With MACE-MPA-0 (machine-learned potential), we obtain for tetragonal Ti-Ni-Al compound TiNi5Al4 [P4/mmm, tetragonal] a lowest optical phonon at the zone centre (negative if imaginary) of 81.18 cm⁻¹.
Calculations on trigonal BaV2PdO8 (barium vanadium palladium oxide) [P-3, trigonal] (+1% biaxial strain parallel to (11-20)) with DFT-PBEsol yield a lowest optical phonon at the zone centre (negative if imaginary) of 64.23 cm⁻¹, a mean electronic relative permittivity of 5.662 and a long-wavelength refractive index (mean over directions) of 2.379.
With DFT-r2SCAN, we obtain for rhombohedral Ag2InSnSb2 (silver indium tin antimonide) [R3m, rhombohedral] (uniaxial ε_[0001] = -2.25%, ε⊥ = 0) a lowest optical phonon at the zone centre (negative if imaginary) of 33.28 cm⁻¹.
Calculations on tetragonal V-In compound V2In [I4/mmm, tetragonal] with HISS yield a lowest optical phonon at the zone centre (negative if imaginary) of 170.6 cm⁻¹.